r2SCAN meta-GGA gives a V_Cu-Al_Cu pair in Cu (in the lowest form on its migration path) (remark: a rival form or path lies close; the same calculation in PBEsol missed its lab check) a V_rel of -1.5 Å³. r2SCAN meta-GGA predicts that Mg on Si's site next to a vacancy of O in alpha-quartz SiO2 [P3221] (in its lowest form at each charge) (remark: not checked against measurements) has a relaxation volume for q = -1, EF at the VBM of 16.2 Å³ and a relaxation volume at charge -1, Fermi level at the bottom of the conduction band of 1.3 Å³. r2SCAN meta-GGA predicts that interstitial P in zinc-blende InP [F-43m] (in its lowest form at each charge) has a relaxation volume ΔV_rel of the 0 charge state of 23.7 Å³, a min. slope of formation energy vs. (001) biaxial tensile strain across orientational variants of the defect, charge 0 of -106 meV/%, a maximum dE_f/dε over defect orientations for biaxial tensile strain in the (001) plane, charge state 0 of -63 meV/%, a strain derivative of the defect formation energy for uniaxial stress along [110] (tensile strain positive), charge state 0, minimum over defect orientations of -77 meV/% and a maximum ∂E_form/∂ε over orientations, uniaxial tension along [110] with lateral relaxation, charge state 0 of 6 meV/%. DD-r2SCAN gives Cu_Zn in ZnO (in its lowest form at each charge) (remark: not checked against measurements) a relaxation volume ΔV_rel of the 0 charge state of -0.1 Å³, a slope of the defect formation energy versus biaxial strain in the (001) plane (tensile positive) for charge state 0 of -17 meV/% and a strain derivative of the defect formation energy under uniaxial tension along [100], charge state 0 of -5 meV/%. r2SCAN meta-GGA predicts that H trapped at a vacancy of N in Ti2AlN [P63/mmc] (H next to 6 Ti) (remark: rough, from a coarse k-mesh) has a V_rel of 0.4 Å³. HSE06 hybrid DFT predicts that a C_O-C_O pair in monoclinic HfO2 [P2_1/c, monoclinic] (in its lowest form at each charge) (remark: not checked against measurements) has a relaxation volume for q = +1, EF at the VBM of 2.0 Å³ and a relaxation volume at charge +1, Fermi level at the bottom of the conduction band of 2.1 Å³. r2SCAN meta-GGA gives interstitial S in W [Im-3m] (most stable site, S next to 6 W) (remark: rough, from a coarse k-mesh) a V_rel of 18.3 Å³. DD-r2SCAN gives a vacancy of Al next to a vacancy of O in alpha-Al2O3 [R-3c] (in its lowest form at each charge) (remark: not checked against measurements) a relaxation volume for q = +1, EF at the VBM of 4.5 Å³ and a relaxation volume at charge +1, Fermi level at the bottom of the conduction band of 12.6 Å³. DFT (PBEsol) gives B on N's site in rock-salt TiN [Fm-3m] (remark: not checked against measurements) a V_rel of 3.0 Å³, a dE_f/dε for biaxial strain in the (001) plane, tension positive of -91 meV/% and a slope of defect formation energy vs. axial tensile strain, uniaxial stress in the [100] direction of -38 meV/%. HSE06 hybrid DFT gives Al on Ti's site next to a vacancy of O in anatase TiO2 [I41/amd] (in its lowest form at each charge) (remark: not checked against measurements) a relaxation volume for q = +1, EF at the VBM of 4.9 Å³, a relaxation volume at charge +1, Fermi level at the bottom of the conduction band of 4.7 Å³, a biaxial strain coefficient of the formation energy ((001) plane, tensile strain positive) in charge state +1, Fermi energy at the valence-band maximum of -18 meV/%, a minimum ∂E_form/∂ε over orientations, uniaxial tension along [100] with lateral relaxation, charge state +1, Fermi level at Ev of -92 meV/% and a maximum strain derivative of the defect formation energy over orientations, uniaxial tension along [100], charge state +1, Fermi level at the VBM of 78 meV/%. r2SCAN meta-GGA gives off-center substitutional Cl at the Al site in Al4Ca [I4/mmm, tetragonal] (the 4d Al site) a relaxation volume V_rel calculated with a supercell of 180 lattice sites of 8.3 Å³, a shortest defect–Al distance of 2.43 Å and a distance of the Cl defect atom from the centre of its site of 1.50 Å. r2SCAN meta-GGA predicts that As_i in 4H-SiC [P6_3mc, hexagonal] (in the lowest form on its migration path) (remark: not checked against measurements) has a relaxation volume for q = +3, EF at the VBM of 26.9 Å³ and a relaxation volume at charge +3, Fermi level at the bottom of the conduction band of 27.9 Å³.